First-principles data

* TaSeS [C2, #5]: r2SCAN+rVV10 density 7.44 g/cm³, energy above competing phases 17 meV/atom, cohesive energy 5.77 eV/atom, states at Fermi level 0.25 per eV per atom
* Sb7Te [R-3m, #166], (10-11) surface: r2SCAN+rVV10 work function 4.7 eV
* Ni9Al6Si10 [R3m, #160]: r2SCAN density 4.92 g/cm³, energy above competing phases 25 meV/atom, cohesive energy 4.90 eV/atom, states at Fermi level 0.17 per eV per atom
* CrHf2N4 [Fd-3m, #227]: r2SCAN largest atomic moment 1.66 μB, magnetisation 0.00 T, lead of parallel spins over the best other order -9 meV per magnetic atom
* Ga8SbAs7 [F-43m]: r2SCAN volume 24 Å³ per atom
* PrAgTe2 [P-42_1m, #113]: r2SCAN+rVV10 bulk modulus 40 GPa
* Nb8O9N7 [P1, #1], (100) surface, sites: 1: RPA, on RPBE's structures adsorption energy of CO in the RPA -0.49 eV
* RbLa3Hf4Sb2Te2O24 [P-3]: r2SCAN shear modulus 40 GPa, Young's modulus 105 GPa
* K2BaCuGaSi3 [Pmn2_1, #31]: r2SCANh formation energy -0.2 eV per atom
* Cs2Zn3Te2S2 [Ima2, #46]: r2SCAN magnetic moment 0.0 μB per atom
* HgTa2O6 [Pbcn], neutral O vacancy: r2SCAN change of the net moment by a vacancy 0.00 μB
* α-quartz GeO2 [P3121]: r2SCAN density 4.25 g/cm³, energy above competing phases 58 meV/atom, cohesive energy 4.95 eV/atom; vs expt.: density 4.25 g/cm³ (hexagonal, 298 K), cohesive energy 4.9094 eV per atom (hexagonal, 0 K)
* Zr3Ga [Pmma], (118) surface: r2SCAN surface energy 1.7 J/m²
* Ca3Lu2Ge5 [Pbcm, #57]: r2SCAN shear modulus 46 GPa, Young's modulus 111 GPa
* MgZnAs2 [Pca21]: r2SCAN+rVV10 shear modulus 32 GPa, Young's modulus 83 GPa
* Rh7Au5Be10 [Amm2, #38], (001) surface: r2SCAN (remark: on the first side of (001), next to Au) barrier to splitting gaseous H2 in r2SCAN 0.6 eV, energy of H2's fragments side by side in r2SCAN 0.13 eV, transition-state energy for splitting H2 in r2SCAN 0.60 eV
* ordered Sr0.2Ca0.8O [C2/m, #12]: r2SCAN hole self-trapping energy 0.26 eV, depth of the self-trapped hole's level 1.01 eV
* Pt13Ag13B [R3]: r2SCAN formation energy -0.1 eV per atom
* W4Al [I4/m, #87]: revTPSS density 16.41 g/cm³, states at Fermi level 0.49 per eV per atom
* Er3WN3 [P4/nmm], (001) surface: r2SCAN work function 2.5 eV
* cubic Zr3N4: r2SCAN density 7.03 g/cm³, energy above competing phases 61 meV/atom, cohesive energy 6.92 eV/atom; vs expt.: density 7.15 g/cm³ (cubic (c-Zr3N4))
* Sr2YTaO6 [P21/c], (010) surface: r2SCAN (remark: on (010), next to O, Sr and Y) barrier to splitting adsorbed H2 in r2SCAN 0.03 eV, transition-state energy for splitting H2 in r2SCAN -0.15 eV, energy of H2's fragments side by side in r2SCAN -0.74 eV
* TaRh [P4/mmm, #123]: r2SCAN density 15.10 g/cm³, energy above competing phases 23 meV/atom, cohesive energy 7.20 eV/atom, states at Fermi level 0.71 per eV per atom
* HgCdP4 [P21/c], start: r²SCAN: GW (G0W0@r2SCAN) computed band gap 1.1 eV
* Hf2IrZn [Fm-3m, #225], (110) surface: r2SCAN work function 4.1 eV
* W2MoS6 [Cmcm, #63], point defect Va_S^0, S-rich: r2SCAN+D4 formation energy 3.2 eV
* Sn(SeO4)2 [P-3, #147]: HSEsol computed band gap 4.2 eV
* KLa6Hf10Se6S20 [C2/m, #12]: r2SCAN density 5.81 g/cm³, energy above competing phases 1 meV/atom, cohesive energy 5.79 eV/atom, states at Fermi level 0.30 per eV per atom
* HgZnBeTe3 [C222_1, #20], (510) surface: r2SCAN+rVV10 surface energy 0.5 J/m²
* RaO [Fm-3m]: a search for surface states (r2SCAN) computed semilocal surface band gap 2.07 eV
* Rb2AgTbCl6 [Fm-3m, #225]: HSE06 (remark: 4f levels left out) computed band gap 5.1 eV
* Nb3Fe3Al2 [R-3m, #166]: r2SCAN shear modulus 82 GPa, Young's modulus 211 GPa